Calculated properties

1. 0.5 ML O(3-fold hollow)/Mo(110)-(2×1), C atom (in C6H6, which has no bond to the surface; bonded to H and 2 C; one of 6 alike) of reacted (benzene)(1,3-cyclohexadiene)ruthenium (split into C6H8Ru (on Mo and O) and C6H6 (with no bond to the surface)), adsorbed at an areal density of 0.89/nm²: r2SCAN ΔSCF on r2SCAN+rVV10 geometries (remark: its lab check passed, but had no case like this; other products may be lower; a charge-transfer final state, so the main line may lie higher) C 1s core-electron binding energy (CEBE) from E_F on a scale anchored to one measured line 284.23 eV
2. I atom transfer from adsorbed SiI3CH3 to the Si-terminated Mo3Si(110) surface, leaving SiI2CH3*: harmonic transition-state theory on rev-vdW-DF2 (remark: this method missed its lab check on barriers) log10 of the forward rate coefficient in s⁻¹ at 200 °C 10.3, log10 of the forward rate coefficient in s⁻¹ at 300 °C 10.7, log10 of the forward rate coefficient in s⁻¹ at 400 °C 10.9, common logarithm of the rate constant of the back reaction in s⁻¹ per site, at 300 °C and unit coverages 5.3, base-10 logarithm of the reactive sticking coefficient at 300 °C 0.0
3. wurtzite AlN co-doped with Ca (16.7% of cation sites) and Ti (16.7% of cation sites), single-domain (0001) epitaxial film, +1% biaxial strain, alloy modeled by one Al32Ca8Ti8N48 SQS: PBEsol (remark: not checked against measurements) elastic stiffness constant C11 264 GPa, elastic stiffness constant C12 124 GPa, elastic stiffness constant C13 110 GPa, elastic stiffness constant C33 203 GPa, elastic stiffness constant C44 84 GPa
4. amorphous phase of In-Ga-Zn-O with 5:1:6 cation stoichiometry, hydroxyl's O at interstitial H (charge -1; with two electrons trapped on metals): HSE06 on r2SCAN geometries (remark: such values missed their lab check; a learned potential made the glass; most sites may ionize in a larger cell; some sites aren't minima in HSE06; most sites include a lasting rearrangement of the glass; most sites are probably less stable than at charge +1) ¹⁷O C_Q magnitude (mean of 16 sites) 5.27 MHz, ¹⁷O NMR quadrupolar coupling magnitude abs(C_Q), lowest of 16 sites 2.80 MHz, maximum absolute nuclear quadrupole coupling constant C_Q of oxygen-17 among 16 sites 6.71 MHz, ¹⁷O C_Q magnitude std. dev. (1σ, 16 sites) 1.14 MHz, ¹⁷O C_Q magnitude (mean of the 4 sites with 2 In and 1 Zn neighbors) 5.11 MHz, ¹⁷O C_Q magnitude (mean of the 5 sites with 1 In and 1 Zn neighbors) 5.51 MHz
5. InGaZnO4 in the amorphous state, O atom (bonded to 2 In, 1 Ga and 1 Zn at 1.89 to 2.29 Å), defect-free quenched configuration #7: r²SCAN (remark: such values missed their lab check; a learned potential made the glass) oxygen-17 quadrupolar coupling C_Q 2.90 MHz, η_Q 0.79
6. BHCl/Ir(111): rev-vdW-DF2 (remark: this method missed its lab check) E_form (ref. BH3(g), HCl(g), H2(g)) -2.54 eV
7. P-for-Al substitution at the Σ7 [-111] (321) symmetrical tilt GB of NiAl (CsCl prototype), solute coverage of 3.26 nm⁻²: PBEsol + Landauer transport (remark: the same calculation in r2SCAN missed its lab check on pure metals' clean boundaries; may not be converged) ΔRA relative to the clean boundary 0.149 fΩ m², resistance-area product 0.858 fΩ m², average reflection probability R 47.4 %, Landauer conductance per unit area 0.5523 ×10¹⁵ S/m²
8. oxygen atom at a regular site near the amorphous HfO2/amorphous InGaZn4O7 interface, 0.8 Å into the amorphous HfO2 from interface 2, total charge +1, reaction: O-H → H on another O, sought towards the channel's middle: r²SCAN (remark: one path at one site in one model; not checked against measurements) barrier for the forward reaction 0.18 eV, back-reaction barrier, E_b,rev 0.16 eV, reaction energy 0.01 eV
9. the gas-phase dissociative electron attachment e⁻ + SiF3I → SiF2I + F⁻: B2GP-PLYP-D3(BJ)//ωB97X-D3(BJ) (remark: not checked against measurements) thermochemical onset at 0 K 3.30 eV
10. gas-phase reaction SiI3CH3 → CH3 + SiI3: CCSD(T)//PBE0-D3(BJ) (remark: not checked against measurements) enthalpy of reaction at 298 K 354.2 kJ/mol
11. an interstitial O2 molecule in amorphous In-Zn oxide (In:Zn = 5:1), at a site beside a void where it rests at charge 0 as a triplet O2 molecule, with O bonded to In at 2.37 Å, In at 2.44 Å, and O bonded to no metal: HSE06 (remark: a learned potential made the glass; not checked against measurements, and a related check on crystals missed; one site in one model; includes a lasting rearrangement of the glass) U_eff 0.63 eV
12. CF/fluorinated α-Al2O3(0001) (15.3 bridging F nm⁻²), adsorbed as the whole molecule, 0.73 per square nanometre: r2SCAN+rVV10 (remark: not checked against measurements; at best metastable, as a reacted form is lower in r2SCAN+rVV10) E_slab+ads − E_slab − E_ads,free -0.14 eV
13. gaseous Ge(OH)(OiPr)⁻, doublet, anion of: hydroxo(isopropoxo)germanium: ωB97X-D3(BJ) shortest Ge–O bond length (central atom to ligand) 1.865 Å, longest Ge(center)–O(ligand) distance 1.903 Å, O–Ge–O angle 91 degrees
14. beta-Si3N4 [P63/m], vacancy of N next to interstitial H, charge -2, on the N site with 3 Si at 1.73 to 1.74 Å, atom: Si with 1 H at 1.54 Å, 3 N at 1.95 to 2.08 Å and 2 Si at 2.41 Å, 1.1 Å from the defect: PBEsol ΔSCF on r2SCAN geometries (remark: such values missed their lab check; the frozen core may make Si's shifts 10 to 20% too large) Si 2p core-level shift relative to the perfect crystal -2.45 eV
15. a-HfO2 (6.7 OH/nm²), Hf atom (bonded to 4 Cl, and to 2 O of the surface) of intact adsorbed HfCl4, adsorbed at an areal density of 0.84/nm²: r2SCAN ΔSCF on r2SCAN+rVV10 geometries (remark: its lab check passed, but had no case like this; one small patch, and a learned potential made the glass; less sure for a transition metal in a compound) Hf 4f7/2 relative binding energy (substrate line set to zero) 1.24 eV, initial-state term of ΔE_B(Hf 4f7/2) relative to the substrate line 1.03 eV, final-state component of the Hf 4f7/2 CLS (referenced to the substrate line) 0.21 eV
16. Pd_6/α-cristobalite SiO2(101) with 4.9 single Si–OH groups per nm², lowest-energy structure found, unreacted with the surface: rev-vdW-DF2 (remark: the same calculation in r2SCAN+rVV10 missed its lab check; may include a change of the surface itself) island binding energy per atom with respect to well-separated adatoms (> 0 if bound) 1.06 eV, ΔE for detaching one adatom to infinite separation on the surface 1.55 eV, energy per atom relative to the bulk metal 1.81 eV, binding energy per atom relative to free atoms (positive = bound) 2.21 eV, fragmentation energy into adsorbed clusters of 4 and 2 atoms 2.42 eV
17. CH3OH(ads) → CH3(ads) + OH(ads) on Al3Ti(110) with Al termination: rev-vdW-DF2 (remark: not checked against measurements) energy change of the surface reaction, each species adsorbed on its own -1.24 eV
18. gaseous Mo(EtCp)2H, name: bis(ethylcyclopentadienyl)hydridomolybdenum: ωB97M-V//ωB97X-D3(BJ) proportion of Mo 4d character in the extra electron's orbital in the optimised anion structure 77 %, proportion of C 2p character in the extra electron's orbital in the optimised anion structure 14 %, proportion of Mo 5s character in the extra electron's orbital in the optimised anion structure 5 %, RMS radius of the excess-electron orbital in the relaxed anion 1.7 Å
19. gas-phase dissociation SiMe3(OMe) → SiMe2(OMe) + CH3: CCSD(T)//ωB97X-D3(BJ) (remark: not checked against measurements) BDE(0 K) 3.98 eV
20. anatase TiO2, point defect Cu_Ti, charge +2, spin 5/2, about Cs symmetry, nucleus: O with 1 Cu at 1.96 Å and 2 Ti at 2.10 to 2.32 Å, 1.96 Å from the atom with the most spin: DD-PBE0 on HSE06 geometries (remark: a lower, rearranged state exists) ¹⁷O isotropic hyperfine coupling constant -18.3 MHz, oxygen-17 anisotropic hyperfine constant b, defined by A∥ = a + 2b -23.6 MHz, ¹⁷O NQCC -12.9 MHz, spin-up minus spin-down electron count in the atom's Voronoi cell 1.004 electrons
21. gaseous Sn(OAc)⁻, triplet, rearranged, anion of: (acetato)tin: B2GP-PLYP-D3(BJ)//ωB97X-D3(BJ) (remark: the singlet is spin-contaminated, so the true gap is probably about twice this) ΔE_elec(singlet − triplet) 0.23 eV
22. gaseous PtS⁻, doublet, anion of: platinum monosulfide: ωB97X-D3(BJ) d(Pt–S) 2.098 Å
23. AlN(0001) with three NH2 and one NH3 per four surface Al atoms, reaction N-H* + hexyne → N-(hexyne·H)* (hexyne = 3-hexyne), 1.00 nm² supercell, gas pressure 10 Pa: transition-state theory on optB88-vdW//r2SCAN+rVV10 (remark: r2SCAN+rVV10 missed its lab check on sticking probabilities; a higher saddle may lie on the way; a lower path may exist; the polar slab has an unscreened field) Arrhenius activation energy for reaction from the adsorbed state (250 °C) 1.84 eV, base-10 logarithm of the unimolecular rate constant from the adsorbed state in s⁻¹ at 250 °C -6.4, log10 of the reverse rate constant in s⁻¹ at 250 °C -2.1, log10 of the site-normalized forward reaction rate in s⁻¹ at 250 °C, treating the reaction as irreversible -13.4
24. 2nd TS of Ge-O scission in GeO2 wet etching (etchant H3PO4, water solvent, cluster model GeCl(OH)2-OGeH3), 3 further explicit waters, etchant at 1 mol/L, associative path; at this point: H transfer: ωB97M-V/SMD//B3LYP-D4 Ge-O Wiberg bond order (bond to the leaving group) 0.62, intrinsic atomic orbital (IAO) charge on the Ge center 1.62 e, IAO-derived partial atomic charge on the O being displaced -0.80 e